{"compound": "Heusler GaCu2Sc", "space_group": "Fm-3m", "system": "(110) surface plane, slab thickness = 4.3 Å", "method": "WC", "DOS within ~0.2 eV of E_F [states/eV per atom]": 0.513}
{"compound": "Sr3Ir2Ga4", "space_group": "C2/m", "system": "(010) surface, 6.7 Å film", "method": "PBEsol", "DOS within ~0.2 eV of E_F [states/eV per atom]": 0.534}
{"compound": "InPt2Ti2", "space_group": "P4/mbm", "system": "(100) surface plane, slab thickness = 7.4 Å", "method": "r²SCAN", "DOS within ~0.2 eV of E_F [states/eV per atom]": 0.889}
{"compound": "Ag3ZnIn8", "system": "(111) film, about 11 Å thick, with Ga for the outermost In", "method": "r²SCAN", "DOS within ~0.2 eV of E_F [states/eV per atom]": 0.386}
{"compound": "NbGeAs", "space_group": "P4/nmm", "system": "(100) surface, 7.1 Å film", "method": "PBEsol", "DOS within ~0.2 eV of E_F [states/eV per atom]": 0.648}
{"compound": "Rh6Mg2C", "space_group": "Fm-3m", "method": "vdW-DF2", "DOS within ~0.2 eV of E_F [states/eV per atom]": 0.735}
{"compound": "Au3Pt", "space_group": "Pmmm", "system": "(110) surface plane, slab thickness = 11.6 Å", "method": "TM", "DOS within ~0.2 eV of E_F [states/eV per atom]": 0.393}
{"compound": "AlInPd2", "space_group": "P4/mmm", "system": "(110) surface plane, slab thickness = 13.0 Å", "method": "r2SCAN+SOC", "remark": "doubtful", "DOS within ~0.2 eV of E_F [states/eV per atom]": 0.338}
{"compound": "Ru3Nb2Ti", "space_group": "P-3m1", "system": "(10-10) surface plane, slab thickness = 11.4 Å", "method": "rev-vdW-DF2", "DOS within ~0.2 eV of E_F [states/eV per atom]": 0.841}
{"compound": "Ga4Ir2Sc3", "system": "(001) film, slab thickness of about 14 Å, indexed in the ordered cell, Ga atoms nearest the surface replaced with Al", "method": "PBEsol", "DOS within ~0.2 eV of E_F [states/eV per atom]": 0.564}
{"compound": "CuAg4", "space_group": "I4/m", "system": "(101) surface plane, slab thickness = 10.0 Å", "method": "r²SCAN", "remark": "doubtful", "DOS within ~0.2 eV of E_F [states/eV per atom]": 0.318}
{"compound": "ZnCuIrSr", "space_group": "R3m", "system": "(11-20) surface plane, slab thickness = 10.7 Å", "method": "r2SCAN+SOC", "DOS within ~0.2 eV of E_F [states/eV per atom]": 0.444}
{"compound": "Ru4Ir4Ni", "space_group": "I4/mmm", "system": "(001) surface, 7.5 Å film", "method": "optB88-vdW", "DOS within ~0.2 eV of E_F [states/eV per atom]": 1.250}
{"compound": "ScIBr", "space_group": "P21/m", "system": "sheet, 4 layers", "method": "HSE06+D3(BJ)", "remark": "doubtful: the cells may differ in a second way, such as a distortion that only some of them made, so their differences needn't come from the stated change", "DOS within ~0.2 eV of E_F [states/eV per atom]": 0.489}
{"compound": "YScAuAg", "space_group": "F-43m", "system": "(110) surface, 9.8 Å film", "method": "HSE06", "DOS within ~0.2 eV of E_F [states/eV per atom]": 0.684}
{"compound": "Ta3Ru4Al", "space_group": "P4/mmm", "method": "PBEsol", "DOS within ~0.2 eV of E_F [states/eV per atom]": 0.643, "G_Hill [GPa]": 100.9, "modulus of elasticity (Hill average) [GPa]": 267.6, "C11 [GPa]": 420.5, "C12 [GPa]": 161.8, "C13 [GPa]": 197.8}